Relaxed structures from a DFT study of these cases:
- a Si dangling bond (backed by three C) with As in place of the Si near the interface of SiO2 on the polar faces of 4H-SiC
- a Si dangling bond (backed by three C) near the interface of SiO2 on the polar faces of 4H-SiC

They can include metastable forms and reference structures, such as a clean host or a free molecule. Learned potentials proposed many of the starting structures, and made any amorphous part.

A periodic cell (AsC91H7O63Si119, charge +2), relaxed in HSE06:
281
Lattice="11.0972 0 0 -0.4268 11.089 0 -0.8096 0.6209 25.9901" pbc="T T T"
C 4.063 4.634 0.512
C 3.172 7.625 0.638
C 7.968 1.046 0.746
C 4.939 1.634 0.662
C 0.974 5.3 0.735
C 6.159 6.863 0.715
C 8.277 9.032 0.713
C 10.855 0.114 0.781
C 1.892 2.381 0.777
C 10.018 3.05 0.806
C 7.037 3.89 0.793
C 9.19 6.067 0.819
C 0.187 8.29 0.82
C 5.311 9.818 0.796
C 2.323 10.561 0.775
Si 3.633 2.898 1.239
Si 2.757 5.852 1.174
Si 5.74 5.129 1.297
Si 4.88 8.086 1.337
Si 7.04 10.327 1.279
Si 1.464 0.661 1.39
Si 6.601 2.175 1.359
Si 0.612 3.579 1.394
Si 8.743 4.319 1.399
Si -0.22 6.584 1.445
Si 7.858 7.322 1.353
Si 1.901 8.819 1.351
Si 9.985 9.5 1.383
Si 4.039 11.044 1.369
Si 9.639 1.365 1.509
C 2.759 5.843 3.135
C 3.628 2.899 3.173
C 5.735 5.111 3.205
C 7.883 7.319 3.244
C 4.885 8.073 3.228
C 1.913 8.805 3.245
C 7.041 10.313 3.204
C 1.476 0.668 3.275
C 9.609 1.388 3.348
C 6.602 2.151 3.25
C 0.627 3.609 3.278
C 8.743 4.357 3.277
C -0.213 6.571 3.303
C 10.007 9.521 3.271
C 4.043 11.036 3.254
Si 5.317 3.388 3.843
Si 2.35 4.126 3.82
Si 4.456 6.341 3.821
Si 1.506 7.072 3.85
Si 6.6 8.572 3.834
Si 6.179 0.429 3.863
Si 3.193 1.18 3.856
Si 0.219 1.895 3.923
Si 8.306 2.634 3.892
Si 10.453 4.843 3.893
Si 7.445 5.595 3.853
Si 9.589 7.804 3.888
Si 3.615 9.307 3.864
Si 0.626 10.026 3.88
Si 8.733 10.75 3.901
C 2.354 4.125 5.741
C 4.465 6.344 5.735
C 6.601 8.566 5.744
C 6.18 0.418 5.763
C 3.194 1.173 5.768
C 0.211 1.897 5.805
C 8.307 2.633 5.781
C 5.323 3.382 5.752
C 10.453 4.849 5.781
C 7.452 5.597 5.755
C 1.504 7.073 5.756
C 9.595 7.807 5.779
C 3.618 9.305 5.768
C 0.631 10.029 5.783
C 8.734 10.755 5.788
Si 1.493 0.668 6.397
Si 9.588 1.395 6.381
Si 6.596 2.139 6.373
Si 3.624 2.893 6.379
Si 0.651 3.628 6.373
Si 8.737 4.362 6.369
Si 5.74 5.111 6.354
Si 2.775 5.843 6.371
Si -0.206 6.579 6.36
Si 7.875 7.327 6.357
Si 4.897 8.068 6.362
Si 1.918 8.799 6.378
Si 10.02 9.533 6.392
Si 7.026 10.279 6.391
Si 4.047 11.028 6.383
C 7.877 7.334 8.249
C 1.491 0.671 8.301
C 9.588 1.392 8.263
C 6.594 2.13 8.266
C 3.626 2.887 8.291
C 0.657 3.627 8.264
C 8.745 4.361 8.263
C 5.741 5.114 8.252
C 2.773 5.843 8.288
C -0.199 6.584 8.255
C 4.903 8.067 8.27
C 1.92 8.799 8.287
C 10.023 9.538 8.29
C 7.027 10.283 8.292
C 4.047 11.024 8.294
Si 10.051 3.105 8.843
Si 7.006 3.859 8.833
Si 9.176 6.116 8.817
Si 7.886 0.921 8.911
Si 4.898 1.655 8.933
Si 1.924 2.401 8.917
Si 4.052 4.607 8.9
Si 1.065 5.342 8.886
Si 6.179 6.834 8.883
Si 3.208 7.57 8.891
Si 0.207 8.307 8.88
Si 8.307 9.05 8.899
Si 5.324 9.789 8.913
Si 2.345 10.527 8.902
Si -0.654 11.27 8.902
C 10.066 3.093 10.712
C 7.002 3.852 10.693
C 9.178 6.123 10.694
C 7.889 0.929 10.83
C 1.923 2.409 10.832
C 4.062 4.603 10.834
C 1.067 5.339 10.826
C 6.183 6.834 10.791
C 3.213 7.57 10.823
C 0.207 8.299 10.801
C 8.308 9.049 10.803
C 5.324 9.79 10.825
C 2.342 10.528 10.818
C -0.657 11.276 10.803
C 4.894 1.655 10.87
Si 8.75 4.347 11.097
Si -0.234 6.565 11.325
Si 1.915 8.8 11.348
Si 1.477 0.68 11.404
Si 0.612 3.605 11.448
Si 5.799 5.096 11.388
Si 2.788 5.839 11.369
Si 7.895 7.31 11.391
Si 10.015 9.554 11.393
Si 7.034 10.289 11.437
Si 9.595 1.425 11.451
Si 6.618 2.17 11.452
Si 3.614 2.891 11.499
Si 4.931 8.073 11.453
Si 4.046 11.007 11.474
C 8.763 4.344 12.826
C 1.489 0.675 13.262
C 5.843 5.082 13.269
C 7.926 7.267 13.291
C 1.907 8.817 13.328
C 10.025 9.561 13.269
C 7.031 10.289 13.328
C 9.59 1.453 13.433
C 6.628 2.192 13.391
C 0.575 3.612 13.399
C 2.838 5.821 13.373
C -0.273 6.523 13.398
C 4.943 8.072 13.397
C 4.034 10.994 13.393
C 3.596 2.917 13.465
As 1.484 7.052 13.736
Si 7.662 5.434 13.806
Si 8.361 2.873 13.881
Si 10.204 4.731 13.886
Si 4.645 6.326 13.931
Si 9.579 7.856 13.888
Si 0.592 10.083 13.903
Si 8.727 10.785 13.945
Si 6.185 0.444 13.974
Si 3.171 1.144 13.975
Si 0.228 1.859 13.999
Si 5.357 3.424 13.985
Si 6.691 8.543 13.966
Si 2.248 4.129 14.052
Si 3.633 9.26 14.051
C 8.728 4.39 15.153
O 4.858 6.226 15.543
O 9.547 7.967 15.507
O 0.672 10.215 15.533
O 6.048 0.456 15.576
O 2.948 1.023 15.595
O 0.435 1.657 15.649
O 5.47 3.675 15.608
O 1.949 4.471 15.632
O 6.999 8.566 15.589
O 3.34 9.032 15.645
O 8.739 10.517 15.569
Si 1.527 0.548 16.244
H 8.715 4.426 16.238
Si 8.476 9.02 16.166
Si 5.179 4.973 16.54
O 2.291 6.832 16.736
Si 2.332 5.219 17.035
H 10.373 1.813 17.112
Si 3.01 8.279 17.069
Si 6.181 0.735 17.156
O 7.42 1.746 17.338
O 3.825 4.74 17.376
O 4.845 1.455 17.726
O 6.255 5.296 17.678
O 8.711 8.95 17.725
O 4.434 8.131 17.796
O 5.983 10.358 17.814
O 1.204 11.479 17.831
O 9.983 1.547 17.95
O 2.002 9.073 18.039
O 1.471 4.733 18.302
Si 8.572 2.153 18.403
O 8.674 3.778 18.511
Si 5.494 9.04 18.627
O 8.884 6.478 18.716
Si 8.323 7.979 18.963
O 6.707 8.054 19.019
Si 1.416 10.291 18.954
Si 4.481 2.229 19.111
O 2.932 2.682 19.151
Si 5.844 5.035 19.276
O 5.43 3.484 19.368
Si 8.656 5.068 19.5
Si 1.853 3.789 19.602
O -0.004 9.983 19.632
H 4.795 5.934 19.743
O 8.143 1.451 19.789
O 4.787 9.565 19.958
O 0.501 3.075 20.118
O 7.184 5.205 20.158
O 2.443 10.618 20.173
O 4.833 1.18 20.271
O 8.968 8.59 20.291
O 9.754 4.865 20.652
Si 3.997 10.767 20.672
O 2.435 4.688 20.838
Si 10.041 9.671 20.827
Si 8.662 1.167 21.29
Si -0.52 3.613 21.272
O 9.224 10.973 21.316
O 9.554 2.458 21.71
O 1.057 6.703 21.759
O -0.26 9.001 22.062
O 7.337 0.953 22.21
Si 1.663 5.253 22.161
O 4.514 10.687 22.201
O 0.429 4.213 22.457
Si 0.196 7.632 22.766
Si 5.617 11.526 23.065
O 9.982 6.781 23.225
O 2.546 5.49 23.494
O 5.215 1.557 23.848
O 1.151 7.927 24.045
O 8.837 4.46 24.132
O 4.128 3.699 24.244
O 9.757 2.031 24.335
O 5.081 5.994 24.327
O 3.939 8.187 24.287
O 6.684 8.242 24.308
O 6.163 10.641 24.287
O 2.622 1.591 24.392
O 2.389 10.123 24.354
O 8.712 10.379 24.36
O 0.002 11.245 24.356
Si 9.598 5.874 24.496
Si 3.685 5.174 24.608
Si 4.079 2.204 24.764
Si 5.322 7.515 24.834
Si 2.444 8.567 24.774
Si 7.316 9.674 24.844
Si 1.501 11.325 24.92
Si 9.634 11.63 24.905
Si 8.8 3.12 25.069
O -0.091 5.664 25.316
O 7.45 2.141 25.362
O 8.566 6.764 25.38
H 1 3.01 25.673
H 6.259 4.498 25.688
H -0.641 8.864 25.716
H 4.473 10.451 25.693
